Se solute at the Σ5(210)[001] STGB in fcc Cu (A = 0.86 nm² per solute) was studied in r²SCAN (remark: this method missed its lab check), where its segregation energy at the preferred site with respect to the substitutional position in bulk Cu (negative = exothermic) equals -0.95 eV.